Relaxed structures from a DFT study of the reaction B-N + HBr → B-Br + H-N of one molecule with one B-N bond in amorphous sp²-bonded BN

They can include metastable forms, forms that only their symmetry keeps from distorting, and reference structures, such as a clean host or a free molecule. Many lattices were held, and may come from another functional. Learned potentials proposed many of the starting structures, and made any amorphous part.

A cell of the film with the gas or its products, at a minimum along the reaction's path (66 B, 1 Br, 1 H and 66 N atoms), relaxed in r2SCAN+rVV10:
134
Lattice="10.9926 0.2315 -0.1493 0.2331 10.9581 -0.2662 -0.1488 -0.2657 10.8609" pbc="T T T"
N 10.68 7.437 -0.079
B 9.326 7.895 -0.032
B 8.076 1.853 0.114
N 8.079 7.133 0.12
B 11.095 6.025 0.243
B 8.903 10.496 0.263
B 5.199 8.601 0.617
N 3.781 8.846 0.594
B 3.04 0.855 0.681
B 2.96 3.264 0.667
N 7.76 4.614 0.722
N 3.841 2.075 0.75
B 7.985 6.026 1.058
N 7.867 2.177 1.478
N 3.243 4.377 1.518
B 6.756 10.483 1.528
B 4.997 2.019 1.632
N 0.834 5.563 1.641
N 8.196 10.696 1.557
N 5.565 0.627 1.728
N 6.093 9.141 1.686
B 3.109 9.546 1.657
B 7.878 3.568 1.778
B 2.302 5.461 1.785
N 3.131 0.042 1.975
B 8.122 1.107 2.428
B 4.424 4.282 2.398
N 8.348 6.272 2.448
N 2.844 6.656 2.37
B 4.441 0.402 2.622
H 2.379 0.574 2.577
N 2.22 9.054 2.619
N 5.093 2.998 2.715
B 4.191 6.71 2.838
B 1.893 7.676 2.759
B 9.063 5.104 2.977
N 4.921 5.484 2.966
B 0.285 6.028 2.996
B 6.081 8.505 2.983
N 8.402 3.852 3.071
Br 1.345 1.987 3.365
N 10.384 5.288 3.445
N 4.78 7.917 3.399
B 7.586 6.836 3.527
N 0.766 7.262 3.581
N 8.478 1.42 3.797
N 7.279 8.29 3.811
N 4.6 0.96 3.933
B 8.928 2.819 3.924
B 2.195 9.721 3.919
B 5.106 2.341 4.077
B 5.497 5.528 4.317
N 6.825 5.902 4.517
B 4.132 8.531 4.544
N 3.562 9.936 4.451
B 4.621 10.888 4.621
B 0.498 8.191 4.718
N 0.96 9.559 4.67
B 10.371 4.658 4.75
N 9.896 3.259 4.909
B 8.858 0.683 5.031
B 7.665 8.191 5.211
N 5.336 2.922 5.419
N 4.538 5.316 5.445
N 8.608 7.067 5.439
N 10.253 0.853 5.506
B 7.72 5.897 5.617
B 0.601 10.661 5.593
B 10.634 2.261 5.655
B 9.977 6.905 5.742
N 5.616 10.761 5.681
N 4.036 7.829 5.777
N 10.925 8.001 5.848
B 6.936 10.249 5.84
N 10.423 5.517 5.891
N 7.988 0.021 5.998
B 4.476 3.993 5.98
B 3.859 6.391 6.108
N 7.064 8.865 6.325
B 5.782 2.328 6.725
N 0.701 2.419 6.737
N 8.051 5.018 6.684
B 9.484 4.843 6.791
N 1.333 -0.01 6.891
B 4.379 8.657 6.917
B 4.539 0.124 7.136
B 2.431 9.87 7.134
B 8.777 10.934 7.111
N 3.629 3.706 7.155
N 2.944 6.124 7.228
B 1.478 1.347 7.315
B 0.546 8.052 7.261
N 3.876 10.011 7.255
N 1.927 8.53 7.372
N 4.739 1.516 7.483
N 6.912 2.835 7.526
B 0.498 3.591 7.601
B 2.716 4.725 7.644
B 6.644 8.222 7.602
B 3.593 2.355 7.742
B 7.579 4.135 7.726
N 10.1 4.062 7.802
N 9.079 9.704 7.839
N 5.261 7.975 7.867
B 2.648 7.383 7.959
N 8.713 1.118 8.261
N 2.442 1.696 8.361
N 1.489 4.335 8.37
N 10.861 8.166 8.44
B 10.405 9.603 8.41
B 7.662 2.065 8.556
N 7.489 7.942 8.734
B 8.519 8.893 8.918
N 10.993 10.756 9.011
N 8.148 4.554 9.069
B 9.651 4.565 9.067
B 4.727 7.65 9.165
N 3.276 7.552 9.263
B 9.47 0.533 9.414
B 2.05 1.687 9.72
B 1.075 3.984 9.737
N 7.44 2.437 9.943
B 6.988 7.419 10.037
B 0.297 7.888 10.002
B 1.185 10.269 9.994
N 10.73 4.738 10.07
B 7.637 3.841 10.227
N 5.583 7.619 10.334
N 8.99 9.019 10.348
B 2.745 8.303 10.371
N 1.371 8.858 10.401
N 1.899 0.414 10.54
N 1.863 2.972 10.456
N 8.807 0.495 10.672

A cell of the film with the gas or its products, at a minimum along the reaction's path (66 B, 1 Br, 1 H and 66 N atoms), relaxed in r2SCAN+rVV10:
134
Lattice="10.9926 0.2315 -0.1493 0.2331 10.9581 -0.2662 -0.1488 -0.2657 10.8609" pbc="T T T"
N 10.768 7.386 -0.166
B 9.432 7.858 -0.049
B 7.938 1.864 0.147
N 8.146 7.186 0.118
B 0.166 5.749 0.365
N 3.79 8.86 0.603
B 9.064 10.641 0.618
B 3.027 3.26 0.675
N 7.774 4.67 0.724
B 5.195 8.583 0.652
B 3.011 0.847 0.776
N 3.864 2.067 0.807
B 8.012 6.075 1.065
N 7.728 2.229 1.517
N 3.275 4.372 1.542
N 0.881 5.569 1.628
B 6.625 10.514 1.634
N 6.091 9.109 1.707
B 3.131 9.596 1.673
N 8.025 10.781 1.658
Br 10.868 10.807 1.661
B 4.97 2.009 1.755
B 7.845 3.621 1.789
B 2.349 5.464 1.78
N 3.045 0.062 1.987
N 5.451 0.64 2.033
B 4.456 4.297 2.429
N 2.899 6.643 2.369
B 7.974 1.184 2.511
N 8.351 6.327 2.458
N 2.361 9.01 2.693
B 4.183 0.505 2.779
N 5.079 3.029 2.792
B 1.979 7.665 2.781
B 4.241 6.705 2.851
B 9.081 5.158 2.967
N 4.977 5.491 2.978
B 0.323 6.067 2.969
B 6.103 8.51 3.006
N 8.432 3.902 3.059
N 10.407 5.347 3.417
N 4.837 7.881 3.449
B 7.597 6.884 3.547
N 0.822 7.278 3.57
N 8.44 1.507 3.853
B 8.964 2.871 3.911
N 7.301 8.329 3.859
B 2.307 9.692 3.957
N 4.286 1.157 4.094
B 5.013 2.421 4.164
B 5.544 5.554 4.334
N 6.874 5.935 4.542
N 3.674 9.936 4.476
B 4.209 8.529 4.571
B 10.422 4.711 4.721
B 0.558 8.212 4.697
N 1.062 9.57 4.691
N 10.021 3.285 4.825
B 4.38 0.033 4.949
B 8.897 0.736 5.038
B 7.666 8.245 5.264
N 10.331 0.886 5.451
N 5.392 2.991 5.473
N 4.576 5.35 5.46
N 8.619 7.135 5.532
B 10.709 2.292 5.618
B 0.667 10.675 5.592
B 7.754 5.942 5.652
B 9.997 6.955 5.754
N 4.087 7.846 5.808
N 10.97 8.036 5.823
N 5.469 -0.031 5.932
N 10.443 5.555 5.87
B 6.977 10.326 5.857
N 8.063 0.056 6.026
B 4.537 4.044 6.035
B 3.893 6.415 6.122
N 7.042 8.94 6.368
B 5.822 2.35 6.745
N 0.786 2.452 6.69
N 8.099 5.029 6.69
B 9.531 4.865 6.784
N 1.383 0.011 6.907
B 4.439 8.665 6.942
B 2.503 9.894 7.141
B 4.607 0.179 7.153
N 3.687 3.749 7.205
N 2.966 6.146 7.229
B 0.605 8.089 7.224
N 3.96 10.036 7.249
B 1.535 1.376 7.314
B 8.577 0.023 7.415
N 1.989 8.557 7.369
N 4.779 1.56 7.529
N 6.957 2.855 7.534
B 0.557 3.61 7.581
B 7.631 4.139 7.726
B 2.756 4.754 7.666
B 6.656 8.315 7.666
B 3.637 2.395 7.784
N 10.156 4.065 7.774
N 9.124 9.728 7.845
N 5.298 7.969 7.907
B 2.691 7.399 7.965
N 8.713 1.146 8.324
N 2.476 1.721 8.369
N 1.528 4.35 8.376
N 10.908 8.2 8.4
B 10.472 9.648 8.356
B 7.654 2.095 8.594
N 7.483 8.12 8.838
B 8.56 8.992 8.961
N 8.215 4.541 9.073
B 9.706 4.53 9.059
N 10.957 10.764 9.096
B 4.758 7.619 9.197
N 3.309 7.532 9.274
B 9.414 0.562 9.514
B 2.098 1.669 9.739
B 1.132 3.959 9.739
B 0.418 7.84 9.922
N 7.375 2.48 9.966
B 1.203 10.286 10.034
N 10.775 4.673 10.073
B 7.011 7.49 10.1
B 7.649 3.871 10.234
N 1.419 8.843 10.348
N 5.595 7.579 10.378
B 2.787 8.306 10.374
N 9.136 9.045 10.432
H 10.089 9.416 10.374
N 1.925 0.417 10.543
N 1.934 2.972 10.461
N 8.652 0.5 10.706

A cell of the film after the reaction (66 B, 1 Br, 1 H and 66 N atoms), relaxed in r2SCAN+rVV10:
134
Lattice="10.9926 0.2315 -0.1493 0.2331 10.9581 -0.2662 -0.1488 -0.2657 10.8609" pbc="T T T"
N 8.861 0.812 -0.133
N 10.704 7.491 -0.116
B 9.345 7.876 -0.038
H 7.961 9.298 -0.045
N 8.121 7.076 0.065
B 7.945 1.86 0.153
B 0.137 5.835 0.375
B 5.233 8.572 0.611
N 3.826 8.846 0.592
B 9.177 10.656 0.596
B 3.006 3.273 0.685
N 7.744 4.624 0.719
B 3.006 0.854 0.774
N 3.851 2.08 0.808
B 8.007 6.015 1.041
N 7.722 2.216 1.524
N 3.26 4.385 1.552
N 0.876 5.635 1.618
N 6.152 9.098 1.648
B 6.674 10.526 1.608
Br 10.907 10.72 1.637
N 8.078 10.788 1.646
B 4.975 2.018 1.738
B 3.157 9.586 1.664
B 7.843 3.601 1.791
B 2.345 5.488 1.782
N 3.071 0.054 1.974
N 5.476 0.641 1.997
B 4.45 4.305 2.427
N 8.389 6.3 2.422
N 2.905 6.657 2.38
B 7.997 1.178 2.511
N 2.369 9.02 2.689
B 4.218 0.496 2.756
N 5.083 3.037 2.779
B 4.252 6.72 2.844
B 1.983 7.678 2.795
B 9.121 5.14 2.945
N 8.469 3.889 3.042
N 4.976 5.5 2.975
B 0.331 6.091 2.983
B 6.142 8.504 2.96
N 10.439 5.343 3.422
N 4.863 7.908 3.417
B 7.625 6.85 3.509
N 0.836 7.289 3.601
N 7.34 8.301 3.804
N 8.461 1.502 3.854
B 8.99 2.864 3.905
B 2.315 9.702 3.956
N 4.332 1.145 4.073
B 5.029 2.424 4.15
B 5.552 5.551 4.327
N 6.89 5.913 4.515
B 4.22 8.541 4.544
N 3.684 9.947 4.463
B 10.444 4.708 4.725
B 0.573 8.219 4.732
N 1.077 9.577 4.708
N 10.038 3.284 4.826
B 4.399 0.032 4.943
B 8.906 0.733 5.044
B 7.701 8.219 5.207
N 10.336 0.89 5.464
N 5.385 2.992 5.468
N 4.586 5.357 5.459
N 8.643 7.105 5.488
B 10.716 2.296 5.63
B 7.774 5.916 5.624
B 0.671 10.682 5.609
N 5.706 10.915 5.678
B 10.015 6.943 5.754
N 4.062 7.854 5.777
B 6.982 10.304 5.842
N 10.466 5.545 5.879
N 10.968 8.04 5.854
N 8.066 0.044 6.023
B 4.537 4.049 6.033
B 3.886 6.423 6.107
N 7.062 8.904 6.305
B 5.816 2.343 6.737
N 0.787 2.462 6.705
N 8.109 5.014 6.678
B 9.541 4.858 6.788
N 1.37 0.022 6.935
B 4.418 8.679 6.91
B 4.596 0.179 7.153
N 3.683 3.758 7.204
N 2.959 6.156 7.216
B 2.483 9.902 7.164
N 3.94 10.042 7.24
B 1.53 1.387 7.336
B 0.573 8.107 7.27
B 8.569 0.009 7.418
N 1.96 8.569 7.399
N 4.765 1.562 7.521
N 6.959 2.835 7.52
B 0.56 3.623 7.596
B 6.667 8.235 7.575
B 7.634 4.119 7.713
B 2.755 4.767 7.665
B 3.63 2.405 7.787
N 10.159 4.07 7.793
N 5.293 7.985 7.858
N 9.087 9.713 7.855
B 2.677 7.407 7.959
N 8.721 1.135 8.323
N 2.473 1.738 8.389
N 1.53 4.368 8.386
B 10.415 9.637 8.43
N 10.873 8.209 8.453
B 7.65 2.072 8.588
N 7.522 7.918 8.705
B 8.51 8.9 8.889
N 8.199 4.516 9.068
B 9.693 4.556 9.067
B 4.761 7.63 9.149
N 10.937 10.748 9.131
N 3.317 7.543 9.255
B 9.43 0.576 9.523
B 2.077 1.69 9.754
B 1.119 4.002 9.755
N 7.347 2.447 9.958
B 7.005 7.335 9.991
B 0.378 7.91 9.985
N 10.764 4.764 10.073
B 1.189 10.289 10.064
B 7.623 3.838 10.224
N 5.616 7.565 10.315
B 2.804 8.311 10.365
N 1.442 8.855 10.369
N 1.899 2.993 10.48
N 8.79 9.044 10.492
N 1.903 0.434 10.555

A cell of the film with the gas or its products, at a minimum along the reaction's path (66 B, 1 Br, 1 H and 66 N atoms), relaxed in r2SCAN+rVV10:
134
Lattice="10.9552 0.1116 -0.0539 0.1115 10.958 -0.0725 -0.0525 -0.0723 10.4392" pbc="T T T"
B 2.286 9.918 -0.023
B 9.735 10.379 0.046
N 8.104 5.54 0.139
B 3.899 1.926 0.164
B 4.765 6.725 0.236
B 8.678 6.96 0.221
N 10.009 0.859 0.304
B 5.762 0.139 0.378
N 3.299 6.919 0.389
B 6.793 4.99 0.549
N 10.126 7.134 0.543
B 0.443 0.647 0.626
N 6.706 3.471 0.579
N 5.612 5.795 1.034
B 10.875 8.231 1.117
N 10.186 9.552 1.211
N 7.766 1.284 1.303
B 9.219 1.266 1.416
N 2.686 10.043 1.357
N 3.271 1.641 1.452
B 2.437 6.913 1.523
B 7.422 2.717 1.575
N 1.307 7.969 1.59
B 2.389 0.549 1.693
N 5.946 10.907 1.786
N 0.988 0.911 1.917
B 7.264 0.12 2.019
B 1.878 9.219 2.202
B 5.288 5.628 2.475
B 9.636 9.74 2.541
B 3.146 2.477 2.628
N 2.832 6.145 2.65
N 8.192 10.091 2.642
N 9.71 1.472 2.757
N 7.982 3.184 2.84
N 2.236 3.637 2.801
B 3.152 4.743 2.758
B 0.18 1.426 2.95
N 4.555 4.457 2.94
B 5.344 10.191 2.879
B 7.454 8.958 3.151
N 6.036 9.02 3.31
N 5.857 6.595 3.413
N 8.152 7.738 3.515
B 8.664 2.116 3.593
B 7.297 6.567 3.638
B 5.224 7.889 3.611
N 1.801 9.542 3.639
N 10.293 9.059 3.708
N 4.162 10.627 3.682
N 4.045 2.235 3.758
B 4.938 3.38 3.808
B 1.217 3.499 3.814
B 7.355 4.04 3.835
B 2.85 6.993 3.84
B 9.568 7.837 3.912
N 3.813 8.113 3.929
B 3.281 9.488 3.919
N 0.688 2.16 4.083
N 7.906 5.343 4.125
B 4.474 0.987 4.272
N 10.167 6.608 4.445
B 0.667 9.127 4.422
N 6.223 3.331 4.454
B 0.573 6.009 4.501
N 0.681 4.561 4.65
N 1.788 6.815 4.715
N 8.124 1.769 4.94
B 6.649 2.035 4.936
B 8.982 5.842 4.959
N 5.616 1.034 5.25
B 0.122 1.888 5.346
N 10.301 0.84 5.731
N 0.888 8.755 5.87
B 8.878 1.039 5.99
B 0.383 4.203 6.006
B 1.719 7.566 5.963
H 8.125 7.568 6.241
Br 7.479 8.921 6.288
N 0.357 2.845 6.366
N 8.795 6.096 6.373
B 5.244 1.086 6.65
B 10.153 6.386 6.934
B 10.864 8.908 6.93
B 10.89 0.356 6.955
N 0.029 5.08 7.106
N 4.363 2.111 7.233
N 2.145 6.888 7.199
N 8.373 0.688 7.365
B 3.248 5.865 7.437
N 4.55 6.48 7.439
B 4.5 3.579 7.451
N 5.812 4.244 7.524
B 8.015 5.657 7.526
N 10.637 7.566 7.505
N 10.409 10.12 7.462
B 5.734 5.692 7.63
N 5.917 0.256 7.663
B 0.725 2.418 7.663
N 0.837 1.014 7.805
N 3.265 4.384 7.78
N 4.67 9.109 7.912
B 7.09 1.089 7.979
B 7.038 3.632 8.128
N 6.935 6.442 8.063
B 1.013 6.978 8.077
B 9.152 10.572 8.06
N 8.239 4.391 8.251
B 4.766 7.714 8.264
N 3.068 0.137 8.427
B 3.677 1.492 8.351
B 0.143 4.522 8.407
B 5.707 10.097 8.373
B 3.465 9.676 8.47
N 6.915 2.313 8.722
N 1.021 3.417 8.695
B 2.466 3.516 8.713
B 1.662 0.399 8.798
B 6.689 7.141 9.302
N 3.206 2.437 9.407
N 10.272 5.177 9.432
N 2.605 8.883 9.38
N 8.824 9.978 9.39
B 8.878 4.854 9.518
N 1.172 6.713 9.479
N 5.289 7.343 9.582
B 7.608 9.27 9.816
N 6.329 10.036 9.763
B 2.372 7.506 9.864
B 6.223 2.351 9.99
N 1.258 -0.04 10.071
B 10.882 6.316 10.057
N 7.704 7.839 10.123
N 5.186 1.358 10.316

A cell of the film with the gas or its products, at a minimum along the reaction's path (66 B, 1 Br, 1 H and 66 N atoms), relaxed in r2SCAN+rVV10:
134
Lattice="10.9552 0.1116 -0.0539 0.1115 10.958 -0.0725 -0.0525 -0.0723 10.4392" pbc="T T T"
B 2.293 9.907 -0.016
B 9.742 10.365 0.044
N 8.108 5.536 0.14
B 3.91 1.919 0.176
B 4.77 6.707 0.232
B 8.683 6.952 0.224
N 10.015 0.845 0.304
B 5.769 0.138 0.387
N 3.306 6.907 0.389
B 6.8 4.981 0.547
N 10.133 7.123 0.54
B 0.449 0.636 0.631
N 6.72 3.464 0.58
N 5.61 5.771 1.027
B 10.885 8.215 1.116
N 10.201 9.539 1.206
N 7.773 1.277 1.302
B 9.224 1.254 1.416
N 2.691 10.03 1.364
N 3.284 1.624 1.464
B 2.446 6.891 1.524
B 7.429 2.709 1.58
N 1.316 7.95 1.594
B 2.392 0.536 1.695
N 5.949 10.912 1.795
N 0.992 0.902 1.922
B 7.27 0.114 2.016
B 1.885 9.201 2.206
B 5.288 5.599 2.469
B 9.644 9.725 2.533
B 3.158 2.452 2.647
N 2.842 6.117 2.648
N 8.195 10.072 2.62
N 9.713 1.456 2.759
N 2.247 3.611 2.819
B 3.162 4.714 2.764
N 7.98 3.166 2.852
N 4.567 4.421 2.942
B 5.348 10.169 2.867
B 0.182 1.412 2.957
B 7.459 8.921 3.092
N 6.039 8.989 3.269
N 5.854 6.571 3.399
N 8.161 7.708 3.453
B 8.666 2.098 3.595
B 7.3 6.544 3.616
B 5.225 7.86 3.589
N 1.805 9.524 3.643
N 10.29 9.046 3.704
N 4.177 10.595 3.691
N 4.055 2.203 3.783
B 4.947 3.352 3.824
B 1.221 3.482 3.828
B 7.357 4.026 3.85
B 2.853 6.968 3.839
B 9.569 7.814 3.889
N 3.818 8.088 3.919
B 3.285 9.461 3.919
N 0.687 2.144 4.093
N 7.897 5.332 4.124
B 4.485 0.95 4.283
N 10.168 6.59 4.426
B 0.665 9.11 4.421
N 6.229 3.303 4.477
B 0.571 5.994 4.499
N 0.693 4.546 4.663
N 1.791 6.802 4.714
N 8.129 1.742 4.941
B 6.66 2.011 4.95
B 8.977 5.835 4.971
N 5.639 0.984 5.272
B 0.123 1.875 5.356
N 10.301 0.827 5.741
H 6.805 10.02 5.68
N 0.883 8.741 5.868
B 8.88 1.021 5.995
B 0.405 4.19 6.02
B 1.721 7.555 5.96
Br 7.373 8.794 6.212
N 0.365 2.829 6.378
N 8.829 6.024 6.364
B 5.238 1.089 6.674
B 10.161 6.356 6.928
B 10.855 8.883 6.926
B 10.886 0.334 6.961
N 0.073 5.072 7.123
N 4.362 2.118 7.235
N 2.154 6.888 7.2
N 8.356 0.654 7.36
B 3.255 5.865 7.437
N 4.558 6.479 7.425
B 4.504 3.586 7.458
N 5.819 4.247 7.525
B 8.034 5.657 7.506
N 10.635 7.544 7.501
N 10.397 10.097 7.459
B 5.747 5.698 7.614
N 5.898 0.262 7.697
B 0.729 2.399 7.674
N 0.831 0.993 7.815
N 3.27 4.386 7.793
N 4.672 9.103 7.921
B 7.085 1.082 7.988
N 6.952 6.455 8.038
B 7.045 3.635 8.13
B 1.013 6.959 8.073
B 9.148 10.556 8.064
N 8.239 4.393 8.262
B 4.77 7.704 8.263
N 3.072 0.134 8.431
B 3.681 1.492 8.36
B 0.159 4.507 8.419
B 5.701 10.091 8.394
B 3.466 9.67 8.476
N 6.922 2.311 8.721
N 1.031 3.395 8.708
B 2.474 3.51 8.724
B 1.665 0.386 8.803
B 6.7 7.128 9.294
N 3.221 2.434 9.419
N 10.282 5.159 9.44
N 2.608 8.876 9.386
N 8.821 9.967 9.393
B 8.885 4.846 9.52
N 1.177 6.702 9.477
N 5.298 7.322 9.576
B 7.607 9.259 9.828
N 6.328 10.025 9.777
B 2.375 7.495 9.865
B 6.234 2.348 9.993
N 1.268 -0.048 10.08
B 10.888 6.303 10.057
N 7.707 7.829 10.126
N 5.198 1.357 10.326

A cell of the film with the gas or its products, at a minimum along the reaction's path (66 B, 1 Br, 1 H and 66 N atoms), relaxed in r2SCAN+rVV10:
134
Lattice="10.9552 0.1116 -0.0539 0.1115 10.958 -0.0725 -0.0525 -0.0723 10.4392" pbc="T T T"
B 2.277 10.054 -0.031
B 3.852 1.982 0.131
B 9.779 10.387 0.078
N 8.155 5.52 0.198
B 5.734 0.109 0.345
N 10.037 0.879 0.3
B 4.883 6.771 0.255
B 8.751 6.947 0.252
N 6.704 3.43 0.54
N 3.458 7.101 0.494
B 0.471 0.765 0.626
B 6.83 4.96 0.569
N 10.203 7.147 0.612
N 5.671 5.793 1.054
N 7.77 1.211 1.236
B 10.916 8.265 1.173
N 10.202 9.578 1.266
B 9.22 1.221 1.412
N 2.663 10.175 1.359
N 3.261 1.789 1.45
B 7.434 2.64 1.503
B 2.534 7.026 1.574
N 1.375 8.062 1.586
B 2.387 0.679 1.701
N 5.916 10.891 1.76
N 0.989 1.046 1.931
B 7.241 0.093 1.996
B 1.868 9.336 2.201
B 5.265 5.68 2.476
B 9.617 9.752 2.59
B 3.117 2.582 2.659
N 2.79 6.21 2.694
N 8.162 10.111 2.672
N 9.691 1.386 2.772
N 7.97 3.055 2.778
B 3.11 4.814 2.826
N 2.188 3.717 2.903
B 5.294 10.253 2.898
B 0.15 1.466 2.987
N 4.519 4.52 2.955
B 7.391 9.023 3.218
N 5.776 6.694 3.393
N 5.979 9.112 3.421
B 7.23 6.637 3.49
N 8.071 7.808 3.54
B 8.632 2.028 3.587
B 7.33 4.032 3.608
N 7.884 5.362 3.61
N 1.743 9.64 3.645
B 5.145 7.968 3.668
N 4.097 10.709 3.673
N 4.025 2.308 3.779
B 4.934 3.437 3.803
N 10.26 9.057 3.768
B 1.127 3.585 3.879
B 2.745 7.065 3.87
B 3.213 9.574 3.942
B 9.462 7.868 3.997
N 3.725 8.187 3.983
N 0.574 2.257 4.128
B 4.441 1.052 4.277
N 6.254 3.37 4.392
B 0.42 6.074 4.531
N 9.987 6.604 4.516
B 0.648 9.165 4.457
N 0.531 4.644 4.68
B 8.803 5.663 4.747
N 1.653 6.878 4.718
N 8.104 1.729 4.939
B 6.648 2.057 4.904
N 5.606 1.078 5.22
B 10.904 2.139 5.32
H 7.326 4.756 5.714
N 10.291 0.892 5.761
B 10.962 4.5 5.942
N 0.968 8.83 5.933
B 8.857 0.994 5.997
N 8.214 5.199 5.971
B 1.711 7.579 5.996
N 10.932 3.144 6.34
B 5.272 1.033 6.628
Br 8.54 8.159 6.573
B -0.008 0.411 7.038
N 10.6 5.478 7.02
B 10.151 6.909 7.111
B 0.149 8.991 7.148
N 2.237 6.84 7.197
N 8.367 0.573 7.343
N 4.444 2.072 7.252
B 8.102 5.373 7.442
B 3.374 5.833 7.381
N 4.684 6.43 7.391
B 4.602 3.528 7.453
N 5.929 0.134 7.59
B 0.626 2.633 7.602
N 5.92 4.156 7.567
B 5.858 5.616 7.631
N 10.589 10.304 7.597
N 3.381 4.367 7.723
N 0.909 1.252 7.754
N 10.955 7.807 7.784
N 4.642 9.048 7.948
B 7.094 0.962 7.966
N 7.095 6.295 8.035
B 9.252 10.597 8.11
B 7.135 3.503 8.199
B 1.243 7.027 8.207
B 4.84 7.65 8.248
B 3.697 1.482 8.33
B 0.066 4.744 8.335
N 3.064 0.142 8.352
N 8.349 4.24 8.362
B 5.704 10.029 8.363
N 1.046 3.689 8.5
B 3.443 9.682 8.468
B 2.487 3.591 8.616
N 6.948 2.171 8.74
B 1.706 0.575 8.764
B 6.831 7.033 9.249
N 3.133 2.446 9.347
N 2.564 8.961 9.418
N 8.88 9.977 9.414
N 10.301 5.273 9.461
N 5.422 7.256 9.53
B 8.932 4.847 9.585
N 1.345 6.648 9.6
N 6.361 10.008 9.746
B 7.661 9.245 9.802
B 6.206 2.281 9.97
B 2.448 7.597 9.988
N 1.319 0.148 10.057
N 7.795 7.803 10.078
B 0.027 6.232 10.181
N 5.116 1.321 10.255

A cell of the film after the reaction (66 B, 1 Br, 1 H and 66 N atoms), relaxed in r2SCAN+rVV10:
134
Lattice="10.9552 0.1116 -0.0539 0.1115 10.958 -0.0725 -0.0525 -0.0723 10.4392" pbc="T T T"
B 2.257 10.046 -0.026
B 3.85 1.967 0.139
B 9.753 10.397 0.07
N 8.139 5.519 0.174
B 4.881 6.766 0.237
B 8.737 6.946 0.215
B 5.724 0.093 0.346
N 10.011 0.887 0.31
N 6.675 3.436 0.531
N 3.459 7.106 0.493
B 0.446 0.762 0.63
B 6.814 4.964 0.55
N 10.187 7.154 0.592
N 5.668 5.802 1.049
B 10.904 8.269 1.157
N 7.748 1.246 1.253
N 10.187 9.582 1.253
B 9.199 1.261 1.416
N 2.652 10.175 1.359
N 3.251 1.777 1.454
B 7.392 2.671 1.517
B 2.531 7.031 1.571
N 1.364 8.063 1.579
B 2.37 0.676 1.704
N 5.918 10.882 1.76
N 0.97 1.045 1.933
B 7.238 0.113 2.001
B 1.864 9.333 2.201
B 5.271 5.691 2.472
B 9.621 9.765 2.581
B 3.112 2.582 2.652
N 2.786 6.219 2.695
N 8.172 10.14 2.678
N 9.674 1.465 2.767
N 7.913 3.11 2.796
B 3.114 4.824 2.811
N 2.192 3.725 2.872
B 5.304 10.257 2.907
B 0.138 1.499 2.981
N 4.521 4.533 2.955
B 7.408 9.042 3.212
N 5.793 6.708 3.38
N 6 9.126 3.439
B 7.246 6.66 3.491
N 8.093 7.821 3.502
B 8.61 2.089 3.589
N 1.752 9.641 3.644
B 7.281 4.059 3.68
N 7.873 5.381 3.71
B 5.163 7.979 3.666
N 4.103 10.713 3.672
N 4.011 2.314 3.779
B 4.912 3.45 3.818
N 10.272 9.076 3.759
B 1.147 3.6 3.861
B 2.764 7.076 3.87
B 3.223 9.579 3.936
B 9.485 7.877 3.96
N 3.742 8.195 3.973
N 0.587 2.277 4.122
B 4.438 1.059 4.274
N 6.213 3.389 4.434
B 0.452 6.096 4.521
N 10.013 6.609 4.464
B 0.657 9.176 4.457
N 0.591 4.666 4.678
N 1.677 6.905 4.729
B 8.842 5.676 4.752
B 6.625 2.085 4.925
N 8.095 1.787 4.951
N 5.603 1.081 5.218
B 10.938 2.166 5.324
N 10.281 0.939 5.766
N 0.972 8.849 5.936
B 8.848 1.027 5.993
H 8.728 4.056 6.034
B 0.168 4.417 6.022
N 8.468 5.049 6.046
B 1.737 7.608 6.006
N 0.068 3.054 6.401
Br 8.592 8.054 6.529
B 5.251 1.019 6.624
B -0.022 0.424 7.034
N 10.8 5.509 7.042
B 10.23 6.893 7.129
B 0.15 9.004 7.149
N 4.416 2.052 7.245
N 2.268 6.879 7.206
N 8.342 0.576 7.324
N 4.683 6.412 7.335
B 4.576 3.512 7.448
B 8.073 5.322 7.397
B 3.369 5.831 7.364
N 5.905 0.113 7.585
B 0.652 2.623 7.634
N 5.89 4.128 7.57
B 5.847 5.586 7.576
N 10.559 10.313 7.574
N 3.358 4.362 7.718
N 0.905 1.236 7.764
N 10.978 7.836 7.807
N 4.618 9.027 7.945
B 7.067 0.948 7.959
N 7.082 6.272 7.962
B 9.229 10.607 8.096
B 7.098 3.484 8.205
B 1.26 7.036 8.211
B 4.827 7.622 8.213
B 3.689 1.468 8.339
N 3.053 0.129 8.374
N 8.311 4.213 8.367
B 0.121 4.745 8.361
B 5.68 10.01 8.36
B 3.427 9.666 8.477
B 2.492 3.581 8.637
N 1.049 3.651 8.571
N 6.923 2.147 8.742
B 1.69 0.552 8.774
B 6.825 7.001 9.188
N 3.151 2.441 9.357
N 10.286 5.273 9.445
N 2.544 8.953 9.425
N 8.859 9.986 9.4
N 5.414 7.212 9.489
B 8.918 4.837 9.561
N 1.345 6.629 9.601
N 6.342 9.99 9.743
B 7.644 9.234 9.775
B 6.19 2.267 9.972
B 2.438 7.589 9.991
N 7.788 7.788 10.012
N 1.287 0.132 10.062
B 0.013 6.231 10.169
N 5.109 1.303 10.265
